Formula, Symmetry, Case, Functional, Result
Y6Ge2As3Se, P-1, "neutral As-on-Ge antisite, 36-atom cell", r²SCAN+SOC, density of states within about 0.4 eV of the Fermi level 0.285 states/eV per atom
HfSnS4, Pmc21, -, r²SCAN+D3(BJ), electron effective mass 0.50 m_e
K2LaReN4 (100) surface, I-4, 9.1 Å thick film, DFT (PBEsol), ionization potential 4.31 eV
4H-GeC, P63mc, "neutral vacant Ge site (Va_Ge) (site 2 of 2), 32-atom simulation cell, Ge-rich chemical potentials", DFT (PBEsol), formation energy 6.41 eV